beta-Si3N4 (space group P63/m, No. 176), Rh at an interstitial site, charge 0, spin 1/2, about C1 symmetry, nucleus: N with 3 Si at 1.75 to 1.76 Å and 1 Rh at 2.41 Å, 2.41 Å from the atom with the most spin | HSE | nitrogen-14 hyperfine interaction tensor eigenvalue closest to zero: 14.1 MHz | intermediate-magnitude principal value of the ¹⁴N hyperfine tensor: 14.3 MHz | ¹⁴N hyperfine A-tensor eigenvalue with the largest absolute value: 23.9 MHz | core-polarization contribution to the ¹⁴N isotropic hyperfine coupling constant: -2.69 MHz
BN (space group F-43m, No. 216), Si–Si defect pair (Si_B–Si_B), charge +1, spin 1/2, about C2v symmetry, nucleus: N with 2 B at 1.52 Å and 2 Si at 1.71 Å, 1.71 Å from the atom with the most spin | HSE | nitrogen-14 hyperfine interaction tensor eigenvalue closest to zero: 36.1 MHz | intermediate-magnitude principal value of the ¹⁴N hyperfine tensor: 36.6 MHz | ¹⁴N hyperfine A-tensor eigenvalue with the largest absolute value: 49.4 MHz | core-polarization contribution to the ¹⁴N isotropic hyperfine coupling constant: -3.33 MHz
wurtzite AlN, Zr–Zr defect pair (Zr_Al–Zr_Al), charge -1, spin 1/2, about Cs symmetry, nucleus: N with 3 Al at 1.87 to 1.88 Å and 2 Zr at 2.17 to 2.62 Å, 2.62 Å from the atom with the most spin | HSE | nitrogen-14 hyperfine interaction tensor eigenvalue closest to zero: 1.64 MHz | intermediate-magnitude principal value of the ¹⁴N hyperfine tensor: -2.62 MHz | ¹⁴N hyperfine A-tensor eigenvalue with the largest absolute value: -3.08 MHz | core-polarization contribution to the ¹⁴N isotropic hyperfine coupling constant: -1.07 MHz
wurtzite GaN, Ca–Ge defect pair (Ca_Ga–Ge_Ga), charge +1, spin 1/2, about C1 symmetry, nucleus: N with 3 Ga at 1.96 to 1.98 Å and 1 Ca at 2.25 Å, with the most spin | HSE | nitrogen-14 hyperfine interaction tensor eigenvalue closest to zero: -7.51 MHz | intermediate-magnitude principal value of the ¹⁴N hyperfine tensor: -7.55 MHz | ¹⁴N hyperfine A-tensor eigenvalue with the largest absolute value: 101 MHz | core-polarization contribution to the ¹⁴N isotropic hyperfine coupling constant: -36.8 MHz
sinoite (Si2N2O), P–P defect pair (P_Si–P_Si), charge +1, spin 1/2, about C1 symmetry, nucleus: N with 1 P at 1.67 Å and 2 Si at 1.75 Å, 1.67 Å from the atom with the most spin | HSE (remark: this charge is never the stable one) | nitrogen-14 hyperfine interaction tensor eigenvalue closest to zero: 25.6 MHz | intermediate-magnitude principal value of the ¹⁴N hyperfine tensor: 26.0 MHz | ¹⁴N hyperfine A-tensor eigenvalue with the largest absolute value: 36.4 MHz | core-polarization contribution to the ¹⁴N isotropic hyperfine coupling constant: -2.72 MHz